Computed values

We ran LAK on gamma-Si3N4 (space group Fd-3m) (+4.5% uniaxial strain along [111], other dimensions held) and found that its computed smallest direct gap is 3.955 eV. Experimentally, unstrained Si3N4 (γ, spinel, Fd-3m) has a band gap of 5.05 eV (direct).
When ordered Mg₀.₅Hg₀.₅S (space group I4̄2d, No. 122) is calculated with TPSS, the computed smallest direct gap is 1.397 eV.
We ran DSH on BaCaSbBr (space group R-3m) and found that its computed smallest direct gap is 3.125 eV.
We ran HSE06 hybrid DFT on CsRbThSnS₄ (space group P2/m, No. 10) and found that its computed smallest direct gap is 2.292 eV.
We ran r²SCAN0 on GaAl₂B₂N₅ (space group Imm2, No. 44) (at 2 GPa) and found that its computed smallest direct gap is 5.232 eV.
When alpha-silver gallium oxide (space group R3̄m, No. 166) is calculated with DFT (PBEsol), the computed smallest direct gap is 1.831 eV. Measurements on AgGaO2 (β, cristobalite structure, Pna21) find a band gap of 2.18 eV.
When Al2BP3 (space group P3m1) is calculated with PBE0, the computed smallest direct gap is 2.789 eV.
When Al₂B₄N₃P₃ (space group C222, No. 21) (+1.5% uniaxial strain along [100]) is calculated with MN12-SX, the computed smallest direct gap is 1.492 eV.
We ran DSH on AuS2I (space group C2221) and found that its computed smallest direct gap is 1.442 eV.
When sodium yttrium sulfide (space group R3m, No. 160) is calculated with DD-RSH-CAM, the computed smallest direct gap is 4.633 eV.
We ran HSE06 hybrid DFT on magnesium chromate (space group Cmcm, No. 63) and found that its computed smallest direct gap is 3.846 eV.
When Hg₂Zn₅S₄Se₃ (space group R3m, No. 160) is calculated with r2SCAN meta-GGA, the computed smallest direct gap is 0.270 eV.
We ran HSE06 hybrid DFT on ordered Ga₀.₇₅Al₀.₂₅P₀.₂₅As₀.₇₅ (space group Pmm2, No. 25) and found that its computed smallest direct gap is 1.897 eV.
We ran r²SCANh on In3Ga2N5 (space group I-4m2) and found that its computed smallest direct gap is 1.048 eV.
When SrSnPbTe3 (space group Imm2) (on the lattice of CaSnPbTe3) is calculated with DFT-LDA, the computed smallest direct gap is 1.004 eV.
We ran DD-RSH-CAM on NaInGeO4 (space group I-4) and found that its computed smallest direct gap is 6.538 eV.